First-principles data

According to r²SCAN+rVV10, the (10$\bar{1}$0) facet of BN (boron nitride) (space group P6$_{3}$mc, No. 186) has an E$_{surf}$ of 2.85 J/m².